## antipolar orthorhombic (Pbca) Hf0.5Zr0.5O2 with S on 3.12% of the anion sites, fully relaxed Hf16Zr16O62S2 supercell, one special quasi-random structure
GGA-PBEsol results
remark: not checked against measurements
total energy relative to the ferroelectric orthorhombic phase (Pca21): -20.5 meV per formula unit

## tetragonal HfO2:In,Ta (P42/nmc, 3.12% In and 3.12% Ta relative to all cations), fully relaxed Hf30InTaO64 supercell, one special quasi-random structure
HSE06 on r²SCAN+rVV10 geometries results
remark: the same calculation in r2SCAN+rVV10 missed its lab check
total energy relative to the ferroelectric orthorhombic phase (Pca21): 72.4 meV per formula unit

## ZrO2:Ni (6.25 cat%) in the monoclinic P21/c phase with compensating V_O on 3.12% of sites, fully relaxed Zr30Ni2O62 supercell, one special quasi-random structure
LDA results
remark: not checked against measurements
total energy relative to the ferroelectric orthorhombic phase (Pca21): -44.4 meV per formula unit

## Hf0.5Zr0.5O2 + 3.12 at.% Pb (cation basis), orthorhombic Pbca, antipolar, with 1.56% of O sites empty to balance the dopant charge, fully relaxed Zr16Hf15PbO63 supercell, one special quasi-random structure
GGA-PBEsol results
remark: not checked against measurements
total energy relative to the ferroelectric orthorhombic phase (Pca21): -10.4 meV per formula unit

## antipolar o-ZrO2 (Pbca) containing 3.12% La and 3.12% Al on a cation basis plus compensating V_O on 1.56% of the O sublattice, fully relaxed Zr30LaAlO63 supercell, one special quasi-random structure
r²SCAN+rVV10 results
remark: not checked against measurements
total energy relative to the ferroelectric orthorhombic phase (Pca21): -16.9 meV per formula unit

## nonpolar Pbcn phase of HfO2 with 3.12% of the cations replaced by La, 3.12% by Gd and 1.56% of the O atoms removed for charge neutrality, fully relaxed Hf30LaGdO63 supercell, one special quasi-random structure
GGA-PBEsol results
remark: not checked against measurements
total energy relative to the ferroelectric orthorhombic phase (Pca21): 73.7 meV per formula unit

## antipolar orthorhombic HfO2 (space group Pbca) in which zirconium substitutes for 50% of the cations by filling consecutive cation layers one at a time (layers normal to b of the polar phase), no applied stress or strain, modeled with a Hf16Zr16O64 cell
HSE06 on r²SCAN+rVV10 geometries results
remark: not checked against measurements
total energy relative to the ferroelectric orthorhombic phase (Pca21): -10.4 meV per formula unit

## monoclinic (P21/c) HfO2 with Al on 12.5% of the cation sites and compensating vacancies on 3.12% of the O sites, with the dopants filling adjacent cation planes in turn, normal to the polar phase's a axis, no applied stress or strain, modeled with a Hf28Al4O62 cell
r²SCAN+rVV10 results
remark: not checked against measurements
total energy relative to the ferroelectric orthorhombic phase (Pca21): -61.4 meV per formula unit

## ZrO2:Bi (12.5 cat%) in the monoclinic P21/c phase with compensating V_O on 3.12% of sites, fully relaxed Zr28Bi4O62 supercell, one special quasi-random structure
LDA results
remark: not checked against measurements; the monoclinic phase is strongly distorted
total energy relative to the ferroelectric orthorhombic phase (Pca21): -6.7 meV per formula unit

## monoclinic (P21/c) ZrO2 where Y and Si occupy 12.5% and 6.25% of the cation sites and compensating vacancies occupy 3.12% of the O sites, fully relaxed Zr26Y4Si2O62 supercell, one special quasi-random structure
r²SCAN results
remark: not checked against measurements; the monoclinic phase is strongly distorted
total energy relative to the ferroelectric orthorhombic phase (Pca21): -19.9 meV per formula unit

## monoclinic (P21/c) ZrO2 with Ca on 6.25% of the cation sites and compensating vacancies on 3.12% of the O sites, stress-free, one quasi-random Zr30Ca2O62 cell
r²SCAN results
remark: not checked against measurements; the polar phase is strongly distorted
total energy relative to the ferroelectric orthorhombic phase (Pca21): -35.4 meV per formula unit

## monoclinic (P21/c) Hf0.5Zr0.5O2 with Ca on 6.25% of the cation sites and Nb on 12.5% of the cation sites, stress-free, one quasi-random Hf13Zr13Nb4Ca2O64 cell
HSE06 on r²SCAN+rVV10 geometries results
remark: not checked against measurements
total energy relative to the ferroelectric orthorhombic phase (Pca21): -79.2 meV per formula unit

## t-phase ZrO2 (P42/nmc) with 6.25% Mg (cation-site basis) and 3.12% compensating O vacancies (O-site basis), fully relaxed Zr30Mg2O62 supercell, one special quasi-random structure
r²SCAN+rVV10 results
remark: this method missed its lab check
total energy relative to the ferroelectric orthorhombic phase (Pca21): -15.0 meV per formula unit

## t-phase ZrO2 (P42/nmc) with 6.25% Lu (cation-site basis) and 1.56% compensating O vacancies (O-site basis), fully relaxed Zr30Lu2O63 supercell, one special quasi-random structure
r²SCAN+rVV10 results
remark: this method missed its lab check
total energy relative to the ferroelectric orthorhombic phase (Pca21): 1.8 meV per formula unit

## antipolar Pbca-ZrO2 with 12.5% of the host cations replaced by yttrium and 6.25% by molybdenum, fully relaxed Zr26Y4Mo2O64 supercell, one special quasi-random structure
LDA results
remark: not checked against measurements
total energy relative to the ferroelectric orthorhombic phase (Pca21): -6.4 meV per formula unit

## Gd-Ta co-doped m-Hf0.5Zr0.5O2 (P21/c), 12.5 cat% Gd and 12.5 cat% Ta, fully relaxed Hf12Zr12Gd4Ta4O64 supercell, one special quasi-random structure
r²SCAN results
remark: not checked against measurements
total energy relative to the ferroelectric orthorhombic phase (Pca21): -31.4 meV per formula unit